Simulation summary

trigonal Y2CF2 (P-3m1) was studied in r2SCAN, where its high-frequency relative permittivity equals 6.11, its ionic dielectric constant ε_ion equals 19.1, its index of refraction (n) equals 2.47, its Δn equals 0.628, its R (below Eg) equals 0.180 and its electronic polarizability αe equals 11.1 Å³ per formula unit.

Holes in triclinic Fe3Al2Si3 (P-1) was studied in HSE06 with spin–orbit coupling, where its thermoelectric power (TEP) at 600 K with doping of 1e+18 per cubic centimetre equals 591 μV/K, its thermoelectric power (TEP) at 600 K with doping of 1e+19 per cubic centimetre equals 394 μV/K, its thermoelectric power (TEP) at 600 K with doping of 1e+20 per cubic centimetre equals 205 μV/K and its thermoelectric power (TEP) at 600 K with doping of 1e+21 per cubic centimetre equals 66 μV/K.

Within r²SCAN+U, rhombohedral CuCoO3 (R-3) (at T = 600 K) is found to have a phonon thermal conductivity in the a direction inside one 100 nm grain of 9.4 W/m·K, a grain-interior phonon thermal conductivity parallel to b at 100 nm grain size of 9.4 W/m·K and a phonon thermal conductivity in the c direction inside one 100 nm grain of 9.8 W/m·K.

Within r²SCAN+U, orthorhombic TaMoO4 (Cmmm) is found to have a closest Ta–O contact distance of 1.95 Å and a closest Mo–O contact distance of 2.11 Å.

Within HSE06 with spin–orbit coupling, n-type conduction in monoclinic Se2S (P2_1) is found to have a thermoelectric power (TEP) at 900 K with doping of 1e+18 per cubic centimetre of -754 μV/K, a thermoelectric power (TEP) at 900 K with doping of 1e+19 per cubic centimetre of -556 μV/K, a thermoelectric power (TEP) at 900 K with doping of 1e+20 per cubic centimetre of -360 μV/K and a thermoelectric power (TEP) at 900 K with doping of 1e+21 per cubic centimetre of -175 μV/K.

Within HSE06 with spin–orbit coupling, electrons in ZnIr2Se4 (Fd-3m) is found to have a peak relaxation-time-normalized power factor at 300 K of 17 ×10¹⁰ W/(m K² s), a peak relaxation-time-normalized power factor at 600 K of 56 ×10¹⁰ W/(m K² s) and a peak relaxation-time-normalized power factor at 900 K of 99 ×10¹⁰ W/(m K² s).

orthorhombic Ti3SiO (Cmcm) was studied in r2SCAN, where its Ti RMS displacement per axis at 0 K equals 0.039 Å, its Si RMS displacement per axis at 0 K equals 0.045 Å and its O RMS displacement per axis at 0 K equals 0.051 Å.

Within r2SCAN, Pd15P2 (R-3) is found to have a plasma energy ħω_p of 3.0 eV, a r.m.s. band velocity at the Fermi level of 0.40 ×10⁶ m/s, a density of states at the Fermi level for both spins of 0.33 per eV per atom, an EPC constant λ of 0.15, an electron–phonon transport coupling constant λtr of 0.15 and a phonon energy at which the cumulative transport electron-phonon coupling reaches half its total of 11 meV.